crystal; system; method; remark; C_Q(¹⁷O) [MHz]; asymmetry parameter of the nuclear quadrupole interaction
amorphous In-Ga-O with In:Ga = 1:1; "O atom (bonded to 3 In and 1 Ga; to 2 In and 1 Ga without the defect; 2.68 Å from the defect) at interstitial H (charge -1; as H on metal; nearest metals Ga at 1.5 Å, In at 2.3 Å, Ga at 3.2 Å, In at 3.3 Å and Ga at 3.3 Å)"; DFT (r2SCAN); "such values missed their lab check; a learned potential made the glass; usually not the lowest form at this charge"; -2.69; 0.22